{"formula": "dolomite-type BaB₂TiO₆", "case": "vanadium at the Ti position, substituted fraction x = 1/4", "xc": "PBEsol", "total spin magnetic moment of the cell [μ_B]": 0.999, "largest atomic spin magnetic moment [μ_B]": 0.937}
{"formula": "ordered WS₀.₅Se₁.₅", "sg": "P3̄m1", "case": "neutral W monovacancy (next to 6 Se), supercell of 36 atoms", "xc": "LDA", "remark": "doubtful", "total spin magnetic moment of the cell [μ_B]": 0.239, "largest atomic spin magnetic moment [μ_B]": 0.026}
{"formula": "ordered InSe₀.₇₅S₀.₂₅", "sg": "P3m1", "case": "Pb at the In position (site 4 of 4), 25% Pb doping, +1% biaxial strain in the (0001) plane", "xc": "PBE+D3(BJ)", "remark": "doubtful", "total spin magnetic moment of the cell [μ_B]": 0.179, "largest atomic spin magnetic moment [μ_B]": 0.029}
{"formula": "Sc2O3", "sg": "R-3c", "case": "N substituting for O, 1 in 24", "xc": "PBE", "total spin magnetic moment of the cell [μ_B]": 1}
{"formula": "ordered W₀.₇₅Mo₀.₂₅S₀.₇₅Se₁.₂₅", "sg": "P3m1", "case": "P at the Se position (site 4 of 5), substituted fraction x = 1/15", "xc": "PBE+D3(BJ)", "remark": "doubtful", "total spin magnetic moment of the cell [μ_B]": 0.187, "largest atomic spin magnetic moment [μ_B]": 0.028}
{"formula": "pyrochlore In₂Ge₂O₇", "case": "neutral In-on-Ge antisite defect, supercell of 44 atoms", "xc": "PBEsol", "remark": "doubtful: the moment doesn't fit the electron count, so bands are partly filled on this k-mesh", "total spin magnetic moment of the cell [μ_B]": 0.661, "largest atomic spin magnetic moment [μ_B]": 0.057}
{"formula": "Zn3In2Te6", "sg": "P3m1", "case": "Hg substituting for In (4-fold site), 1 in 6", "xc": "PBEsol", "remark": "doubtful: a missing or small moment may come from starting with too little spin, or none", "total spin magnetic moment of the cell [μ_B]": 0.000, "largest atomic spin magnetic moment [μ_B]": 0.000}
{"formula": "ordered W₀.₂₅Mo₀.₇₅S₂", "sg": "P6̄m2", "case": "neutral W self-interstitial, supercell of 48 atoms", "xc": "rVV10", "remark": "doubtful: the moment doesn't fit the electron count, so bands are partly filled on this k-mesh", "total spin magnetic moment of the cell [μ_B]": 1.5, "largest atomic spin magnetic moment [μ_B]": 0.875}
{"formula": "Ba3HfTi2O9", "sg": "Pmm2", "case": "neutral O vacancy (site 3 of 6), 30-atom cell", "xc": "r²SCAN", "remark": "doubtful: the moment doesn't fit the electron count, so bands are partly filled on this k-mesh", "total spin magnetic moment of the cell [μ_B]": 1.875, "largest atomic spin magnetic moment [μ_B]": 0.344}
{"formula": "InBF₄", "sg": "Pnma", "case": "O at the F position (site 3 of 3), substituted fraction x = 1/16", "xc": "HSE06@PBE", "remark": "doubtful", "total spin magnetic moment of the cell [μ_B]": 1}
{"formula": "Pb₄CdSnTe₆", "sg": "P3̄m1", "case": "In at the Pb position (site 2 of 2), substituted fraction x = 1/12", "xc": "PBE", "remark": "doubtful: the moment doesn't fit the electron count, so bands are partly filled on this k-mesh", "total spin magnetic moment of the cell [μ_B]": 0.537, "largest atomic spin magnetic moment [μ_B]": 0.082}
{"formula": "ordered Hf₀.₂₅Zr₀.₇₅O₂", "sg": "Amm2", "case": "Ta at the Zr position (site 1 of 2), substituted fraction x = 1/6", "xc": "AM05", "total spin magnetic moment of the cell [μ_B]": 0.952, "largest atomic spin magnetic moment [μ_B]": 0.589}
{"formula": "ordered Hf₀.₅Zr₀.₅O₂", "sg": "P4̄m2", "case": "N at the O position (next to 2 Zr), substituted fraction x = 1/16", "xc": "PBE", "total spin magnetic moment of the cell [μ_B]": 1}
{"formula": "LiSbBr₄", "sg": "R3̄m", "case": "neutral Br monovacancy (next to 3 Li), supercell of 24 atoms", "xc": "PBE+D3(BJ)", "remark": "doubtful: the moment doesn't fit the electron count, so bands are partly filled on this k-mesh", "total spin magnetic moment of the cell [μ_B]": 0.556, "largest atomic spin magnetic moment [μ_B]": 0.052}
{"formula": "In₂CTe", "sg": "R3m", "case": "neutral In monovacancy (3-fold site), -1% biaxial epitaxial strain on (0001) (ordered-phase indexing), 28-atom simulation cell", "xc": "PBE+D3", "total spin magnetic moment of the cell [μ_B]": 2.938, "largest atomic spin magnetic moment [μ_B]": 0.830}
{"formula": "Nb₂HfO₆", "sg": "P4₂/mnm", "case": "neutral Hf monovacancy, supercell of 36 atoms", "xc": "HSE06", "remark": "doubtful", "total spin magnetic moment of the cell [μ_B]": 0.250, "largest atomic spin magnetic moment [μ_B]": 0.060}
{"formula": "ordered AlP₀.₅As₀.₅", "sg": "R3m", "case": "Se at the P position (site 1 of 2), substituted fraction x = 1/8", "xc": "vdW-DF2", "remark": "doubtful", "total spin magnetic moment of the cell [μ_B]": 0.307, "largest atomic spin magnetic moment [μ_B]": 0.039}
{"formula": "ordered Sn₀.₅Si₀.₅O₂", "sg": "Cmmm", "case": "B at the Si position, substituted fraction x = 1/4", "xc": "PBEsol", "total spin magnetic moment of the cell [μ_B]": 1, "largest atomic spin magnetic moment [μ_B]": 0.294}
{"formula": "body-centered tetragonal ZnO", "case": "neutral Zn monovacancy, biaxially strained by +3% in the (001) plane, cell of 32 atoms", "xc": "r2SCAN+rVV10", "remark": "doubtful: the moment doesn't fit the electron count, so bands are partly filled on this k-mesh", "total spin magnetic moment of the cell [μ_B]": 1.586, "largest atomic spin magnetic moment [μ_B]": 0.275}
{"formula": "Na₄SeSO₈", "sg": "F222", "case": "F at the O position (4-fold site), substituted fraction x = 1/16", "xc": "PBEsol", "total spin magnetic moment of the cell [μ_B]": 1, "largest atomic spin magnetic moment [μ_B]": 0.199}
{"formula": "CsCrS₂", "sg": "R3̄m", "case": "Sb at the S position, substituted fraction x = 1/14", "xc": "r²SCAN", "remark": "doubtful", "total spin magnetic moment of the cell [μ_B]": 20}
{"formula": "K2MnF4", "sg": "I4/mmm", "case": "neutral H interstitial, 28-atom cell", "xc": "r2SCAN+rVV10", "total spin magnetic moment of the cell [μ_B]": 1, "largest atomic spin magnetic moment [μ_B]": 4.160}
{"formula": "AlBNP", "sg": "R3m", "case": "neutral N vacancy, 28-atom cell", "xc": "LDA", "remark": "doubtful", "total spin magnetic moment of the cell [μ_B]": 0.333, "largest atomic spin magnetic moment [μ_B]": 0.022}
{"formula": "ScInAl2O6", "sg": "R3", "case": "Zn substituting for Al (site 1 of 2), 1 in 8", "xc": "PBE", "total spin magnetic moment of the cell [μ_B]": 1, "largest atomic spin magnetic moment [μ_B]": 0.100}